Simulation summary

C2 In1 Sn1 V4 [P6̄m2, no. 187], with the lattice vectors of V₄C₂SnGe by DFT (r2SCAN) -> mean distance to the nearest neighbour 2.203 Å, mean distance from the In site to its 6 nearest neighbours 2.796 Å
Ga1 La1 N1 Pt1 [P4/nmm, no. 129], +2.4% strain along [100], no Poisson relaxation by DFT (r2SCAN) -> mean distance to the nearest neighbour 2.181 Å, shortest distance from Ga to its first shell of neighbours 1.943 Å, longest distance from Ga to its first shell of neighbours 1.943 Å
LuFeNO [P4/mmm], spins 90° spiral by DFT-PBEsol -> mean distance to the nearest neighbour 2.144 Å
CdIn₂S₄ (cadmium indium sulfide) [R3̄m, no. 166], with the lattice vectors of CdBi₂S₄ by HSE06+D3 -> mean distance to the nearest neighbour 2.640 Å, mean distance from the In site to its 6 nearest neighbours 2.721 Å